According to DFT-r2SCAN, CoPt2NiSi4 in Pm (-3% biaxial strain in the (010) plane) has a mean in-plane stress, positive in tension of -7.872 GPa. At the DFT-PBE level, alpha-Si3N4 in P31c (+1.5% biaxial strain in the (0001) plane) shows a mean in-plane stress, positive in tension of 6.881 GPa. According to WC, Ir2ZnB2 in I4/mmm (-2.4% biaxial strain in the (001) plane) (remark: doubtful) has a mean in-plane stress, positive in tension of -8.391 GPa. According to DFT-PBEsol, Ga3AsSb2 in I-4m2 ((001) plane strained biaxially by -1.5%) has a mean in-plane stress, positive in tension of -1.455 GPa. According to DFT-PBE, RhCuAl2 in P4mm ((001) plane strained biaxially by -1%) (remark: doubtful) has a mean in-plane stress, positive in tension of -2.017 GPa. According to rev-vdW-DF2, Ge2Ga2Te5 in P-3m1 (+2.4% biaxial strain in the (0001) plane, other dimensions held) has a mean in-plane stress, positive in tension of 2.164 GPa. According to DFT-PBE, CsCl-type ZrCu ((001) plane strained biaxially by -0.75%) (remark: doubtful) has a mean in-plane stress, positive in tension of -0.310 GPa. According to DFT-PBE, Ge3Si3N8 in R3 (under biaxial strain of -3.6% in the (0001) plane, other dimensions fixed) has a mean in-plane stress, positive in tension of -22.52 GPa.